Ga on Cu's site in theta-CuAl2 (I4/mcm) was studied in DFT-PBEsol (remark: not checked against measurements), where its ΔE^f (hydrostatic, ΔV/V0 = -1.5%) equals 71 meV, its ΔE^f (hydrostatic, ΔV/V0 = +1.5%) equals -69 meV, its E_f(ε) − E_f(0) for biaxial strain ε = -2% in the (001) plane equals 131 meV, its E_f(ε) − E_f(0) for biaxial strain ε = +2% in the (001) plane equals -80 meV, its change in defect formation energy at -1% strain under uniaxial stress along [100] equals 18 meV and its change in defect formation energy at +1% strain under uniaxial stress along [100] equals -10 meV.